Simulation summary

formula & space group & system & method & remark & net spin within the atom's Voronoi cell [electrons] \\
\hline
HfO2 & Pca21 & Si on Hf's site next to Si on Hf's site, charge +1, spin 1/2, about C1 symmetry, nucleus: Si with 5 O at 1.69 to 1.81 Å, part of the defect, 1.81 Å from the atom with the most spin & r2SCAN on HSE06 geometries & a lower, rearranged state exists; the electron may be partly the host's own & -0.014 \\